formula & system & method & remark & result \\
\hline
O vacancy near the interfaces of Hf0.5Zr0.5O2 over SiO2 on Si(001) & 1.0 Å into the amorphous SiO2 from interface 4, the lower (001) face of Si against SiO2, at a site bonded to 2 Si, Fermi level at the VBM of Si, against O2 molecules & HSE & one site in one model; not converged with the cell's size; not checked against measurements & defect formation energy E_f for q = +2 5.28 eV \\
corundum (Al2O3) & H_i-Hf_Al pair, net spin moment: 1 μB for charge -1, 0 μB for charge -2, metastable defect configuration for charge -1 & HISS & such values missed their lab check & Franck–Condon energy E_FC in final charge state -1, from the ground-state geometry of initial charge state -2 1.80 eV; Franck–Condon energy E_FC in final charge state -2, from the ground-state geometry of initial charge state -1 2.38 eV \\